Calculated properties

At the DFT (PBEsol) level, I6LiNaSn2 in R3 shows a volume per atom of 37.0 Å3/atom.

At the MACE-MPA-0 (machine-learned potential) level, Al3V in Pm-3m (at 12 GPa) shows a volume per atom of 13.6 Å3/atom.

According to DFT (PBEsol), MgRh5 in R32 has a volume per atom of 13.8 Å3/atom.

At the DFT (PBEsol) level, N3TaW2 in R32 shows a volume per atom of 10.2 Å3/atom.

At the r2SCAN meta-GGA level, GeH3Rb in R3m shows a volume per atom of 18.1 Å3/atom.

At the DFT (PBEsol) level, InNi2SbTi2 in I-42d shows a volume per atom of 16.8 Å3/atom.

According to Stillinger-Weber (force field), SeTe3Zn4 in P-43m has a volume per atom of 26.9 Å3/atom.

At the HSE06 hybrid DFT level, Heusler Fe2GaMn (remark: not the ground state; doubtful) shows a volume per atom of 14.2 Å3/atom.